First-principles data

When CuMnCl3 (Pnma) is calculated with r²SCAN+U+rVV10, the net magnetic moment is 0.00 μB per atom.

When Y2B3C2 (Cmmm) is calculated with DFT-LDA, the formation energy is -0.58 eV per atom.

When AgZn2AlO4(010) surface (Pmn21) is calculated with r²SCAN+rVV10, the ionization potential is 5.59 eV.

We ran r²SCAN on Y4Rh9Si5(01-18) surface (R-3m) and found that its work function is 3.79 eV.